DFT results

Q: What does transition-state theory on ωB97M-V//r²SCAN+rVV10 give for the reaction Mo(C6H6)(C6H6·H)* + H2 → MoH(C6H6)(C6H6·H)* + H* (with that H on an atom that held the fragment, and then MoC12H14 leaves to the gas) on amorphous SiO2 with 4.1 OH per nm², carrying the product of O-H* + Mo(C6H6)2 → O-Mo(C6H6)(C6H6·H)* (1.45 nm² cell, gas at 10 Pa) (remark: not checked against measurements; one patch of a glass that a learned potential made; the precursor's own reaction is doubtful; the slab has a lower form; with estimated vibrations)?
A: The Arrhenius activation energy for desorption of the gaseous product at 250 °C is 1.37 eV and the base-10 logarithm of the product desorption rate constant in s⁻¹ at 250 °C is 6.1.